DFT results

When orthorhombic KYCuO3 [Imm2] is calculated with GGA-PBEsol, the formation energy per atom is -1.93 eV per atom.
When monoclinic Ba2LaAsO6 [C2/m] (at the lattice parameters of Ba2LaSbO6) is calculated with WC (remark: doubtful), the m_e* is 0.50 mₑ.
We ran HSE06@PBE on rhombohedral ordered ZnSn0.5Ge0.5O3 [R3] and found that its theoretical band-gap energy is 2.85 eV.
We ran r2SCAN+rVV10 on rhombohedral YNbCS [R3m] (under an applied pressure of 6 GPa) and found that its density of states within about 0.2 eV of the Fermi energy is 0.244 states/eV per atom and its Fermi velocity averaged over the Fermi surface is 3.438 10⁵ m/s.